Calculated properties

[DFT-PBEsol] the a fault with a vector of about [0.32 -0.5 0.18], which began as the Al-rich antiphase boundary on (1 0 1) with displacement vector 1/2[1 -1 0] in L12 Al3Sc (remark: not checked against measurements; it slid to another displacement vector as it relaxed): E_APB with the Al chemical potential fixed at its elemental value = 0.425 J/m^2
[r²SCAN+rVV10] 5-layer stack of GaSe in AbbA BccB AbbA BccB AbbA stacking, atomic planes listed from the bottom, A/B/C for anions and a/b/c for cations (remark: not checked against measurements): atom-averaged electrostatic potential of layer 2 minus that of layer 1 (counting from the bottom) = -11.2 mV, sheet density of electrons donated by layer 1 to layer 2 above = 0.61 ×10¹² cm⁻², atom-averaged electrostatic potential of layer 3 minus that of layer 2 (counting from the bottom) = 20.1 mV, sheet density of electrons donated by layer 2 to layer 3 above = -0.70 ×10¹² cm⁻², atom-averaged electrostatic potential of layer 4 minus that of layer 3 (counting from the bottom) = -20.1 mV, sheet density of electrons donated by layer 3 to layer 4 above = 0.70 ×10¹² cm⁻²
[optB88-vdW//rev-vdW-DF2] reaction Ti(C2H4)CpCl2* → TiCpCl2* + C2H4* on Al-terminated γ-TiAl(110) (remark: this method puts whole depositions too far uphill): ΔE of reaction with adsorbates at infinite separation = -0.44 eV
[HSE06 ΔSCF on r²SCAN geometries] quartz (SiO2) (P3_221, No. 154), Al-vacancy pair (Al_Si–V_O), charge +1, atom: O with 3 Si at 1.77 to 1.82 Å, 1.8 Å from the defect (remark: such values missed their lab check; an unsure alignment): O 1s BE shift vs. pristine crystal = 3.06 eV
[DFT-r2SCAN] amorphous oxide with a metal composition of In:Ga:Zn = 2:2:1, H atom (of a hydroxyl; nearest O at 0.986 and 1.69 Å; its O has Ga at 1.83 Å (which has 4 O), In at 2.18 Å (5 O)) at interstitial H (charge +1; as a hydroxyl; nearest metals Ga at 2.3 Å, Ga at 2.5 Å, Zn at 2.6 Å, In at 2.7 Å and Zn at 3.2 Å) (remark: such values missed their lab check, which had only other elements; a learned potential made the glass): ²H quadrupole coupling constant C_Q = 0.224 MHz, EFG asymmetry parameter η = 0.08
[r²SCAN ΔSCF] amorphous oxide with a metal composition of In:Ga:Zn = 3:1:1, In atom (neighbours O at 2.00, 2.05, 2.08 and 2.14 Å; nearest metal Zn at 2.86 Å; 2.61 Å from the defect) at interstitial H (charge +1; as a hydroxyl; nearest metals In at 2.6 Å, In at 2.7 Å, In at 2.8 Å, Ga at 2.8 Å and In at 3.0 Å) (remark: not checked against measurements; a learned potential made the glass; without the cell's charged background, about 0.2 eV higher per unit of positive charge): ΔBE(In 3d) relative to the In mean in the defect-free film = 0.38 eV
[LDA + Kubo-Greenwood on PBEsol geometries] CuAl2 intermetallic (I4/mcm, No. 140), randomly distributed substitutional Cu on Al sites, c = 11.9/100 per lattice site, or 18% relative to Al sites only, static ions, directional average (remark: not checked against measurements; over 15% unsure, as the sampled cells differ; the lattice partly rebuilt itself on relaxing; a cell changed shape, which a film might not allow): ρ_res = 21.8 μΩ·cm, residual resistivity per unit defect concentration = 1.8 μΩ cm per % of sites
[ωB97M-V/SMD//B3LYP-D4] [Al(OH)3(NH2)]⁻ + HF → [AlF(OH)3]⁻ + NH3 (in water), 1 M in pure H2O, no dissociation, no explicit solvent waters (remark: checked against only a few measurements; the continuum hydrates HF too weakly; continuum solvation is poor at so high a charge): free energy of reaction ΔG_r (T = 25 °C) = -139.9 kJ/mol, ΔE_rxn (electronic) = -142.2 kJ/mol
[B2GP-PLYP-D3(BJ)//ωB97X-D3(BJ)] the gas-phase dissociative ionization e⁻ + InMe2(tBu) → InMe(tBu) + CH3⁺ + 2 e⁻ (remark: not checked against measurements): reaction threshold energy from thermochemistry at 0 K = 12.33 eV
[DD-PBE0] substitutional N at the O site in a-InGaZnO with In:Ga:Zn = 5:1:3, O site, originally CN = 4 with r(O–Zn) = 1.91, 1.98 Å and r(O–In) = 2.16, 2.23 Å, E_C − E_F = 0, w.r.t. ½N2 and ½O2 (remark: a learned potential made the glass; not checked against measurements, and a related check on crystals missed; a single hole may be bound too weakly; one site in one model): defect formation energy, q = 0 = 4.96 eV
[PBEsol + Boltzmann transport with electron-phonon scattering] CoPdO2 delafossite (remark: the same calculation in r2SCAN missed its lab check on Hall coefficients for a constant mean free path; so anisotropic that a polycrystal's value can lie far from the mean; numerically unsure, as it hardly conducts in one direction; may not be converged; the functionals disagree on the Hall coefficient's sign): ordinary R_H at 295 K (H ∥ a, low-field limit, negative if electron-like) = 10.5 ×10⁻¹⁰ m³/C, 295 K low-field ordinary Hall coefficient (B along c, electrons negative, holes positive) = -0.382 ×10⁻¹⁰ m³/C, ordinary R_H at 295 K (low-field limit, directional average, negative if electron-like) = 6.86 ×10⁻¹⁰ m³/C
[r²SCAN+rVV10 + SOC] interstitial Co inside the layer in free-standing monolayer 1T-PtSe2 (remark: the same atoms are lower as another defect; such values missed their lab check): (+/0) thermodynamic transition level above the valence band edge = -0.16 eV, (+/0) thermodynamic transition level below the conduction band edge = 1.55 eV, vacuum-referenced (+1/0) charge transition level = -5.91 eV
[optB88-vdW//rev-vdW-DF2] reaction AlH(dmap)* → Al(dmap)* + H* on Al/Ni-terminated NiAl(110), dmap: 1-dimethylamino-2-propoxide (remark: the same calculation in rev-vdW-DF2 missed its lab check): E_TS − E_IS, with the adsorbed reactant as initial state = 0.32 eV
[harmonic transition-state theory on rev-vdW-DF2] surface reaction Al(CH3)2I_ads → Al(CH3)I_ads + CH3_ads on Al3Ta(110), Al termination (remark: this method missed its lab check on barriers; no saddle was found on the path): log10 of the rate constant of the forward reaction in s⁻¹ at 200 °C = 12.0, log10 of the rate constant of the forward reaction in s⁻¹ at 300 °C = 12.5, log10 of the rate constant of the forward reaction in s⁻¹ at 400 °C = 12.9, 300 °C reverse rate constant per site at unit coverages, log10(k/s⁻¹) = 13.1, log10 of the reaction probability per incident gas molecule at 300 °C = 0.0
[harmonic transition-state theory on optB88-vdW//rev-vdW-DF2] N-N bond scission in adsorbed N2 to give 2 N* on Mo(110) precovered by 10.7 O nm⁻², periodic surface cell of 1.12 square nanometres (remark: the same calculation in rev-vdW-DF2 missed its lab check on clean surfaces' barriers; the layer has a lower arrangement that the search missed; the barrier may be far too high, as the path may not begin at the reactant's lowest pose; the layer rearranges into a higher form than its reference, and a lower one may exist): log10 of the rate constant of the forward reaction in s⁻¹ at 200 °C = -1.8, log10 of the rate constant of the forward reaction in s⁻¹ at 300 °C = 0.6, log10 of the rate constant of the forward reaction in s⁻¹ at 400 °C = 2.2, log10(s_r) at 300 °C, with s_r the reactive sticking coefficient without blocking by the layer = -9.1
[r²SCAN on r²SCAN+rVV10 geometries] Si(100)-(2×1):H with H–Si–Si–H dimers, surface Si atom (bonded to H and 2 Si, and to F of the adsorbate; 0.1 Å above the adsorbate-free surface's top heavy atom; one of 2 alike) beside reacted XeF2 (split into Xe (with no bond to the surface) and 2 × F (on Si)), surface coverage 0.85 nm⁻² (remark: other products may be lower): ground-state Bader charge of Si = 1.36 e, Bader atomic charge q(Si) in the core-hole final state, hole charge counted = 0.46 e, max–min spread in initial-state Si 2p3/2 chemical shifts among like atoms = 0.08 eV